First-principles data

crystal	space group	functional	result
FeIr5 intermetallic	P4/mmm, #123	r2SCAN	density 20.29 g/cm³; energy above competing phases 41 meV/atom; cohesive energy 6.76 eV/atom; states at Fermi level 0.79 per eV per atom
scandium chromate	Pbcn, #60	r2SCAN	density 3.16 g/cm³; energy above competing phases 23 meV/atom; cohesive energy 5.49 eV/atom
ErOCl	R-3m	r²SCAN+rVV10	density 6.54 g/cm³
PbGe2S3	Pnma	r²SCAN+rVV10	density 5.46 g/cm³; cohesive energy 3.82 eV/atom
HfBeSi (hafnium beryllium silicide)	P63/mmc, #194	r2SCAN	density 8.52 g/cm³; energy above competing phases -89 meV/atom; cohesive energy 5.63 eV/atom; states at Fermi level 0.12 per eV per atom
cubic potassium aluminate	-	r2SCAN	density 2.56 g/cm³
xenotime-type lutetium arsenate	-	r²SCAN+rVV10	density 6.97 g/cm³; energy above competing phases -227 meV/atom; cohesive energy 5.81 eV/atom
MgBeS2 (magnesium beryllium sulfide)	I-42d, #122	r2SCAN	density 2.23 g/cm³; energy above competing phases 63 meV/atom; cohesive energy 4.24 eV/atom